Within SOGGA, PuOs$_2$ intermetallic in Fd$\bar{3}$m is found to have a N(E) within ~0.2 eV of E$_F$ of 2.166 states/eV per atom, a spin polarisation near the Fermi level of 75.34 %, a polycrystalline shear modulus in the Voigt-Reuss-Hill approximation of 40.05 GPa, a Hill Young's modulus E$_H$ of 114.2 GPa, a single-crystal elastic constant C11 of 293.5 GPa and a single-crystal elastic constant C12 of 234.8 GPa.

Within r²SCAN, Sc4Pd3Au in Pm is found to have a N(E) within ~0.2 eV of E$_F$ of 0.627 states/eV per atom.